{"compound": "orthorhombic Ag2 Ge1 S2 Se1", "space_group": "Cmc2₁", "method": "PET-OMat-S (machine-learned potential)", "bulk modulus [GPa]": 49}
{"compound": "monoclinic Al3 As8 B4 In1", "space_group": "Cm", "system": "antimony dopant on an arsenic site (site 6 of 8), site fraction 1/24", "method": "PBEsol", "remark": "doubtful: it relaxed to a cell whose proportions differ from the given one's by over 8%", "substitution energy [eV]": 0.14}
{"compound": "tetragonal Ca2 Sr1 Zn2(100) surface", "space_group": "I4/mmm", "system": "4.9 Å thick film", "method": "TM", "remark": "doubtful: it includes the strain energy of another functional's geometry", "surface energy [J/m²]": 0.55}
{"compound": "W2VMoS2Te5Se", "space_group": "P1", "method": "SG4", "density of states within about 0.4 eV of the Fermi level [states/eV per atom]": 0.444}